With r2SCAN+rVV10, we obtain for the band of the antisymmetric Hf-Cl stretch of Cl bonded to Hf (one mode per cell) at the reacting site after the step Ga-O-H* + HfCl4 → Ga-O-HfCl3* + HCl (earlier: GaMe3 binds at O-H and loses Me as CH4, then H2O replaces the grafted group's Me with OH, releasing CH4 (twice)) on α-cristobalite SiO2(101) slab bearing 4.9 single silanols (≡Si-OH) per square nanometer of surface (1.6 nm² cell) (remark: the product may have lower forms) a d_avg of the bonds involved in the stretching mode of 2.370 angstrom and a Cartesian IFC between the bonded atoms in the bond direction of 12.0 eV/Å².